DFT results

At the LAK on r2SCAN geometries level, an O atom (bonded to 3 In and 1 Zn at 1.98 to 2.40 Å) in low-density non-crystalline InGaZnO₄ (mass density 5.53 g/cm³) (pristine structure from quench run 6) (remark: such values missed their lab check; a learned potential made the glass) shows a ¹⁷O NMR quadrupolar coupling parameter C_Q of 3.61 MHz.
According to LAK on r2SCAN geometries, an O atom (bonded to 1 In and 3 Zn; 2.93 Å from the defect) at an O vacancy (charge +2; the missing O was bonded to 4 Zn; nearest metals Zn at 1.7 Å, Zn at 2.1 Å, Zn at 2.9 Å, Zn at 2.9 Å and Zn at 3.0 Å) in amorphous In-Zn oxide (In:Zn = 1:5) (remark: such values missed their lab check; a learned potential made the glass) has a ¹⁷O NMR quadrupolar coupling parameter C_Q of 1.65 MHz.
According to r2SCAN, an O atom (bonded to 3 Ga; 2.30 Å from the defect) at interstitial H (charge -1; as a hydroxyl; nearest metals Ga at 2.4 Å, Ga at 2.4 Å, Ga at 2.8 Å, Ga at 3.2 Å and Ga at 3.4 Å) in am-Ga₂O₃ (remark: such values missed their lab check; a learned potential made the glass; metals trap two of the electrons, and in HSE06 such forms are almost never as stable as charge +1; includes a lasting rearrangement of the glass) has a ¹⁷O NMR quadrupolar coupling parameter C_Q of 5.38 MHz and an EFG tensor asymmetry of 0.42.
According to LAK on r2SCAN geometries, an O atom (bonded to 4 Zn; 3.65 Å from the defect) at interstitial H (charge -1; as a hydroxyl; nearest metals Zn at 2.5 Å, Zn at 2.5 Å, Zn at 2.6 Å, Zn at 2.6 Å and Zn at 3.1 Å) in amorphous Ga-Zn oxide (Ga:Zn = 1:5) (remark: such values missed their lab check; a learned potential made the glass; metals trap two of the electrons, and in HSE06 such forms are almost never as stable as charge +1; includes a lasting rearrangement of the glass) has a ¹⁷O NMR quadrupolar coupling parameter C_Q of 1.77 MHz.